First-principles data

r2SCAN run on cubic Ir7Mo [Fm-3m, #225], neutral Ir vacancy (next to 10 Ir and 2 Mo), 32-atom supercell finished: average nearest-neighbor outward relaxation at the defect site = -0.027 Å, largest atomic shift in the host crystal = 0.095 Å
WC run on Sc2CoSi2 [P4/mbm], neutral Sc vacancy, 30-atom cell finished: density of states within about 0.4 eV of the Fermi energy = 0.716 states/eV per atom
r2SCAN run on orthorhombic MoW2NbB4 [Amm2, #38], neutral B vacancy (site 3 of 3), 24-atom supercell finished: largest atomic shift in the host crystal = 0.037 Å
HSE06 run on (100)-oriented tetragonal ZrNi2Ge2 surface [I4/mmm, #139], film 3.8 angstroms in thickness finished: calculated E_g = 0.00 eV
r2SCAN+rVV10 run on monoclinic TiSrP2O8 [C2/c, #15], Cl dopant on an O site (site 4 of 4), with 3.12% chlorine finished: net μ_spin per cell = 1 Bohr magnetons, max. atomic spin moment m_s = 0.400 Bohr magnetons
r2SCAN run on orthorhombic Ni2CaP4 [Fddd, #70] finished: density of states within about 0.4 eV of the Fermi energy = 0.371 states/eV per atom
PBEsol run on tetragonal Ni9Mn2Sb [P4/mmm, #123], Pb dopant on a Sb site, site fraction 1/4 finished: lattice parameter a = 3.589 Å, c-axis length = 10.62 Å, ⟨d⟩ from the doped site to its 12 NNs = 2.618 Å, lattice volume change on a per-atom basis = 0.496 %
HSE06 run on (100)-oriented tetragonal CuPdPtHf surface [I-4m2, #119], film 4.0 angstroms in thickness finished: vacuum work function = 4.45 eV
PBEsol run on Au3Ag7Sn [P3m1], neutral Au-on-Ag antisite (next to 7 Ag, 2 Au and 2 Sn), 33-atom cell, from the pure elements finished: energy of formation = -0.14 eV
PET-OMAD-S (machine-learned potential) run on Nb3Si5C8 [P3m1] finished: enthalpy of formation = 0.03 eV atom⁻¹
HSE06 run on Nb5WC3 [P3m1], Cr substituting for W, 1 in 4 finished: density of states within about 0.4 eV of the Fermi energy = 0.299 states/eV per atom
r2SCAN run on tetragonal CuO [I4/m, #87] finished: lattice parameter a = 6.829 Å, c-axis length = 3.873 Å
BEEF-vdW run on Cd3Sn3WO12 [R3], neutral Cd-on-Sn antisite, 38-atom cell, from the pure elements (remark: doubtful: it includes the strain energy of another functional's geometry) finished: energy of formation = 4.64 eV
PBEsol run on (010)-oriented monoclinic ordered LiBr0.5I0.5 surface [Cm, #8], film 8.6 angstroms in thickness finished: γ_surf = 0.17 J/m2
r2SCAN run on monoclinic Ti5RbSe8 [C2/m, #12], neutral Se vacancy (site 3 of 4), 28-site supercell, all Δμ = 0 relative to the elemental phases finished: energy of formation = 3.49 eV
PBEsol run on (100)-oriented tetragonal La2CaAs2 surface [P4/mbm, #127], film 8.0 angstroms in thickness finished: calculated E_g = 0.00 eV